Within r²SCAN+rVV10, FrCdCmSe3 (Cmcm) is found to have a mean Bader atomic volume of francium of 42.7 Å³, a mean Bader atomic volume of cadmium of 20.1 Å³, an average Bader volume of Cm of 20.6 Å³ and a mean Bader atomic volume of selenium of 37.5 Å³.
Within r2SCAN, InGeF7 (P21) is found to have a mean Bader atomic volume of indium of 10.7 Å³, a mean Bader atomic volume of germanium of 5.4 Å³ and a mean Bader atomic volume of fluorine of 13.2 Å³.
Ti3Pt4Bi2Sb2 (I-42m, No. 121) was studied in r2SCAN, where its mean Bader atomic volume of titanium equals 11.0 Å³, its mean Bader atomic volume of platinum equals 26.4 Å³, its mean Bader atomic volume of bismuth equals 28.4 Å³ and its mean Bader atomic volume of antimony equals 24.0 Å³.
Within r2SCAN, Ag3Zn2 (Fdd2, No. 43) is found to have a mean Bader atomic volume of silver of 17.6 Å³ and a mean Bader atomic volume of zinc of 13.6 Å³.
Within r2SCAN, double perovskite strontium yttrium niobate is found to have a mean Bader atomic volume of strontium of 16.5 Å³, a mean Bader atomic volume of yttrium of 12.0 Å³, a mean Bader atomic volume of niobium of 8.8 Å³ and a mean Bader atomic volume of oxygen of 14.5 Å³.
Within r2SCAN, MgMoNi6 (P4/mmm, No. 123) is found to have a mean Bader atomic volume of magnesium of 4.8 Å³, a mean Bader atomic volume of molybdenum of 12.6 Å³ and a mean Bader atomic volume of nickel of 12.6 Å³.
Y3Mg2RhPt2Zn (Amm2) was studied in r2SCAN, where its mean Bader atomic volume of yttrium equals 15.8 Å³, its mean Bader atomic volume of magnesium equals 7.3 Å³, its mean Bader atomic volume of rhodium equals 34.8 Å³, its mean Bader atomic volume of platinum equals 34.9 Å³ and its mean Bader atomic volume of zinc equals 17.6 Å³.
Within r2SCAN, La3NiPt2 (Pnma) is found to have a mean Bader atomic volume of lanthanum of 23.7 Å³, a mean Bader atomic volume of nickel of 17.5 Å³ and a mean Bader atomic volume of platinum of 30.6 Å³.
Within r²SCAN+rVV10, C12H14F3NO4SSn (P-1, No. 2) is found to have a mean Bader atomic volume of nitrogen of 12.2 Å³, a mean Bader atomic volume of hydrogen of 6.7 Å³, a mean Bader atomic volume of tin of 23.6 Å³, a mean Bader atomic volume of carbon of 9.1 Å³, a mean Bader atomic volume of oxygen of 16.4 Å³ and a mean Bader atomic volume of sulfur of 4.8 Å³.
Within r²SCAN+U, Ce3PuO4Cl4 (P4mm) is found to have a mean Bader atomic volume of cerium of 18.3 Å³, a mean Bader atomic volume of plutonium of 18.8 Å³, a mean Bader atomic volume of oxygen of 12.4 Å³ and a mean Bader atomic volume of chlorine of 26.1 Å³.
Within r2SCAN, Y3Cu (Cmcm, No. 63) is found to have a mean Bader atomic volume of yttrium of 25.8 Å³ and a mean Bader atomic volume of copper of 33.4 Å³.
Within r2SCAN, ScAgSn (F-43m, No. 216) is found to have a mean Bader atomic volume of scandium of 12.7 Å³, a mean Bader atomic volume of silver of 24.9 Å³ and a mean Bader atomic volume of tin of 30.5 Å³.
Within r2SCAN, Ce2Si7 (Cmmm, No. 65) is found to have a mean Bader atomic volume of cerium of 18.9 Å³ and a mean Bader atomic volume of silicon of 16.8 Å³.
Within r²SCAN+rVV10, Ca2GaBi4 (I4/mmm, No. 139) is found to have a mean Bader atomic volume of calcium of 15.4 Å³, a mean Bader atomic volume of gallium of 24.6 Å³ and a mean Bader atomic volume of bismuth of 39.6 Å³.
GdRh3B2 (P6/mmm) was studied in r2SCAN, where its mean Bader atomic volume of gadolinium equals 15.9 Å³, its mean Bader atomic volume of rhodium equals 15.8 Å³ and its mean Bader atomic volume of boron equals 7.8 Å³.
Within r2SCAN, Ba3In2Ga3 (P6_3/mmc, No. 194) is found to have a mean Bader atomic volume of barium of 30.9 Å³, a mean Bader atomic volume of indium of 37.4 Å³ and a mean Bader atomic volume of gallium of 25.7 Å³.
YPd4CuAl2 (R-3m, No. 166) was studied in r2SCAN, where its mean Bader atomic volume of yttrium equals 15.1 Å³, its mean Bader atomic volume of palladium equals 22.1 Å³, its mean Bader atomic volume of copper equals 11.0 Å³ and its mean Bader atomic volume of aluminum equals 7.9 Å³.
Within r2SCAN, Bi2MgO4 (C2/m, No. 12) is found to have a mean Bader atomic volume of bismuth of 20.9 Å³, a mean Bader atomic volume of magnesium of 4.9 Å³ and a mean Bader atomic volume of oxygen of 14.6 Å³.
Within r2SCAN, full-Heusler Fe2TaAl is found to have a mean Bader atomic volume of iron of 15.7 Å³, a mean Bader atomic volume of tantalum of 13.4 Å³ and a mean Bader atomic volume of aluminum of 5.6 Å³.
LiSc(CN2)2 (Pbcn, No. 60) was studied in r2SCAN, where its mean Bader atomic volume of lithium equals 3.5 Å³, its mean Bader atomic volume of scandium equals 8.8 Å³, its mean Bader atomic volume of carbon equals 6.2 Å³ and its mean Bader atomic volume of nitrogen equals 16.8 Å³.
Within r²SCAN+rVV10, Na4MgSi2Te6 (C2, No. 5) is found to have a mean Bader atomic volume of sodium of 10.3 Å³, a mean Bader atomic volume of magnesium of 7.0 Å³, a mean Bader atomic volume of silicon of 15.8 Å³ and a mean Bader atomic volume of tellurium of 49.5 Å³.
LaIrIn2Bi (P4/mmm) was studied in r²SCAN+rVV10, where its mean Bader atomic volume of lanthanum equals 23.7 Å³, its mean Bader atomic volume of iridium equals 25.4 Å³, its mean Bader atomic volume of indium equals 24.5 Å³ and its mean Bader atomic volume of bismuth equals 45.3 Å³.
Sr2IrNbO6 (Fm-3m, No. 225) was studied in r2SCAN, where its mean Bader atomic volume of strontium equals 16.1 Å³, its mean Bader atomic volume of iridium equals 12.4 Å³, its mean Bader atomic volume of niobium equals 8.7 Å³ and its mean Bader atomic volume of oxygen equals 12.3 Å³.
BaSc2Ni9 (R-3m, No. 166) was studied in r2SCAN, where its mean Bader atomic volume of barium equals 20.2 Å³, its mean Bader atomic volume of scandium equals 10.8 Å³ and its mean Bader atomic volume of nickel equals 13.9 Å³.
Within r2SCAN, YNi2In2 (P4/nmm, No. 129) is found to have a mean Bader atomic volume of yttrium of 17.1 Å³, a mean Bader atomic volume of nickel of 17.8 Å³ and a mean Bader atomic volume of indium of 21.9 Å³.
Ba6ZnIn5 (Cmmm, No. 65) was studied in r2SCAN, where its mean Bader atomic volume of barium equals 31.4 Å³, its mean Bader atomic volume of zinc equals 38.3 Å³ and its mean Bader atomic volume of indium equals 46.1 Å³.
Within r2SCAN, VRu2P (Cmcm, No. 63) is found to have a mean Bader atomic volume of vanadium of 9.4 Å³, a mean Bader atomic volume of ruthenium of 15.1 Å³ and a mean Bader atomic volume of phosphorus of 12.6 Å³.
Ni7Al (Fm-3m) was studied in r2SCAN, where its mean Bader atomic volume of nickel equals 11.6 Å³ and its mean Bader atomic volume of aluminum equals 4.8 Å³.
Within r2SCAN, LaAlS3 (Pna2_1, No. 33) is found to have a mean Bader atomic volume of lanthanum of 21.3 Å³, a mean Bader atomic volume of aluminum of 5.1 Å³ and a mean Bader atomic volume of sulfur of 30.1 Å³.
Within r2SCAN, Ni2Zn3Ge (Fd-3m, No. 227) is found to have a mean Bader atomic volume of nickel of 12.2 Å³, a mean Bader atomic volume of zinc of 13.2 Å³ and a mean Bader atomic volume of germanium of 13.7 Å³.
Within r2SCAN, magnesium aluminate (P3m1, No. 156) is found to have a mean Bader atomic volume of magnesium of 4.9 Å³, a mean Bader atomic volume of aluminum of 3.2 Å³ and a mean Bader atomic volume of oxygen of 13.7 Å³.
Zr4SnSbN2 (P-6m2, No. 187) was studied in r2SCAN, where its mean Bader atomic volume of zirconium equals 14.2 Å³, its mean Bader atomic volume of tin equals 28.8 Å³, its mean Bader atomic volume of antimony equals 27.5 Å³ and its mean Bader atomic volume of nitrogen equals 13.1 Å³.